Simulation summary

SiO2(101) (α-cristobalite, 4.9 single silanols/nm²), band of the bend of CH bonded to two C and Hf (the 5th highest in wavenumber of 6 such; 4 modes per cell) at the reacting site after the step O-H* + HfCp2Me2 → O-Hf(C5H5)2Me* + CH4, 1.6 nm² cell
functional: r²SCAN+rVV10
remark: such values missed their lab check in r2SCAN+rVV10; the product may have lower forms
lowest harmonic normal-mode frequency within the band: 912 cm⁻¹
maximum harmonic wavenumber among the band's modes: 941 cm⁻¹
harmonic frequency ω seen with the IR field perpendicular to the surface plane: 931 cm⁻¹
harmonic frequency for in-plane polarization: 926 cm⁻¹